Simulation summary

| compound | space group | system | method | remark | result |
|---|---|---|---|---|---|
| CoAgAl3 | P3m1 | Si substituting for Al (9-fold site), 1 in 27 | hybrid DFT (HSE06) | - | density of electronic states g(E) within roughly 0.4 eV on either side of the Fermi level 0.206 states/eV per atom |
| Mg3Cu2Zn2P4 | #164 | - | DFT (PBEsol) | - | density of electronic states g(E) within roughly 0.4 eV on either side of the Fermi level 0.076 states/eV per atom |
| CaGa2Al | #62 | neutral antisite calcium on the gallium sublattice (4-fold site), 32 atoms/cell | DFT (r2SCAN) | - | density of electronic states g(E) within roughly 0.4 eV on either side of the Fermi level 0.249 states/eV per atom |
| Ba3Ru2O7 | #139 | - | DFT (PBEsol) | - | density of electronic states g(E) within roughly 0.4 eV on either side of the Fermi level 0.573 states/eV per atom; spin polarisation of the electronic states near the Fermi level -4.68 %; maximum local spin moment 0.710 μ_B |
| 1T-vanadium disulfide | - | tellurium at the vanadium position, substitution level 1/9 | SCAN+rVV10 | - | density of electronic states g(E) within roughly 0.4 eV on either side of the Fermi level 0.338 states/eV per atom; spin polarisation of the electronic states near the Fermi level 58.89 %; M_tot per cell 8.088 μ_B; maximum local spin moment 1.585 μ_B |
| RuRh5Al6 | #71 | - | optB88-vdW | - | density of electronic states g(E) within roughly 0.4 eV on either side of the Fermi level 0.180 states/eV per atom |
| Fe4Pt3Cu2 | C2/m | - | DFT (r2SCAN) | - | density of electronic states g(E) within roughly 0.4 eV on either side of the Fermi level 0.605 states/eV per atom; spin polarisation of the electronic states near the Fermi level -52.84 %; maximum local spin moment 3.101 μ_B |
| Ti2SiAs3 | P-4m2 | - | hybrid DFT (HSE06) | - | density of electronic states g(E) within roughly 0.4 eV on either side of the Fermi level 0.258 states/eV per atom |
| rock-salt AgF | Fm-3m | - | WC | - | density of electronic states g(E) within roughly 0.4 eV on either side of the Fermi level 0.680 states/eV per atom |
| PtCu3 | Pm-3m | Ru substituting for Pt, 1 in 8 | HSE12s | - | density of electronic states g(E) within roughly 0.4 eV on either side of the Fermi level 0.285 states/eV per atom; spin polarisation of the electronic states near the Fermi level -14.03 %; M_tot per cell 1.634 μ_B; maximum local spin moment 1.606 μ_B |
| YTa2N4 | #63 | - | DFT (PBEsol) | - | density of electronic states g(E) within roughly 0.4 eV on either side of the Fermi level 0.165 states/eV per atom |
| Mg2Cu3Ga | #194 | mercury at the gallium position, substitution level 1/6 | DFT (r2SCAN) | - | density of electronic states g(E) within roughly 0.4 eV on either side of the Fermi level 0.278 states/eV per atom |
| Mg3Y3PtPd2 | #157 | neutral antisite magnesium on the palladium sublattice, 54 atoms/cell | DFT (PBEsol) | - | density of electronic states g(E) within roughly 0.4 eV on either side of the Fermi level 0.737 states/eV per atom |
| Ge4Si9C | #8 | - | r2SCAN+rVV10+SOC | - | density of electronic states g(E) within roughly 0.4 eV on either side of the Fermi level 0.051 states/eV per atom |
| SiBi3S6 | #36 | - | rVV10 | - | density of electronic states g(E) within roughly 0.4 eV on either side of the Fermi level 0.345 states/eV per atom |
| Re2WNi12 | #87 | - | DFT (r2SCAN) | - | density of electronic states g(E) within roughly 0.4 eV on either side of the Fermi level 0.885 states/eV per atom; ΔH_mix relative to ReNi4 (I4/m) and WNi4 (I4/m) -2.456 meV/atom |
| Nb5Si3 | P63/mcm | Bi substituting for Si, 8.33% Bi | DFT (PBEsol) | doubtful: the average over energy may be far from the value at the Fermi level itself, and can even change the other way | density of electronic states g(E) within roughly 0.4 eV on either side of the Fermi level 0.624 states/eV per atom |
| β-NbPt3 | - | silver at the niobium position (site 2 of 2), substitution level 1/8 | hybrid DFT (HSE06) | - | density of electronic states g(E) within roughly 0.4 eV on either side of the Fermi level 0.408 states/eV per atom |
| Pd18Tl2In25 | R3m | far pair | SOGGA | - | density of electronic states g(E) within roughly 0.4 eV on either side of the Fermi level 0.281 states/eV per atom |
| Y2Pt4Ga3Si | P-4m2 | Pb substituting for Si, 1 in 4 | hybrid DFT (HSE06) | - | density of electronic states g(E) within roughly 0.4 eV on either side of the Fermi level 0.338 states/eV per atom |
| Sr2Pd4As3 | I-4m2 | Au substituting for Pd (3-fold site), 1 in 20 | HSE03 | - | density of electronic states g(E) within roughly 0.4 eV on either side of the Fermi level 0.298 states/eV per atom |
| ThSi2-type yttrium disilicide | - | - | hybrid DFT (HSE06) | - | density of electronic states g(E) within roughly 0.4 eV on either side of the Fermi level 0.320 states/eV per atom |
| Sc3Cu6Ga5 | #12 | neutral scandium self-interstitial, 28 atoms/cell | r2SCAN+SOC | - | density of electronic states g(E) within roughly 0.4 eV on either side of the Fermi level 0.422 states/eV per atom |
| ordered TaW0.5Mo0.5 | #225 | - | optB86b-vdW | - | density of electronic states g(E) within roughly 0.4 eV on either side of the Fermi level 0.743 states/eV per atom |
| CaCu6As2 | #123 | - | hybrid DFT (HSE06) | - | density of electronic states g(E) within roughly 0.4 eV on either side of the Fermi level 0.246 states/eV per atom |
| Y2VIr3 | #166 | - | r2SCAN+SOC | - | density of electronic states g(E) within roughly 0.4 eV on either side of the Fermi level 0.568 states/eV per atom |
| Ca3Ag2Ga | P4/mmm | La substituting for Ca (next to 8 Ag), 8.33% La | DFT (r2SCAN) | doubtful | density of electronic states g(E) within roughly 0.4 eV on either side of the Fermi level 0.630 states/eV per atom |
| Pt4Cu2Al9 | #156 | mercury at the aluminum position (site 6 of 9), substitution level 1/27 | DFT (PBEsol) | - | density of electronic states g(E) within roughly 0.4 eV on either side of the Fermi level 0.203 states/eV per atom |
| Cu2ZnSnSe2Te2 | #42 | - | DFT (r2SCAN) | - | density of electronic states g(E) within roughly 0.4 eV on either side of the Fermi level 0.140 states/eV per atom |
| BaSrMn2O5 | P4/mmm | neutral O vacancy (site 1 of 2), 36-atom cell | hybrid DFT (HSE06) | not the ground state | density of electronic states g(E) within roughly 0.4 eV on either side of the Fermi level 0.056 states/eV per atom; spin polarisation of the electronic states near the Fermi level 80.87 %; M_tot per cell 32 μ_B; maximum local spin moment 3.654 μ_B |
| TiMo3S5Se3 | #156 | phosphorus at the selenium position (site 3 of 3), substitution level 1/9 | HSE06+D3(BJ) | - | density of electronic states g(E) within roughly 0.4 eV on either side of the Fermi level 0.122 states/eV per atom |
| PdTe2 | P-3m1 | N substituting for Te, 1 in 18 | HISS | - | density of electronic states g(E) within roughly 0.4 eV on either side of the Fermi level 0.335 states/eV per atom |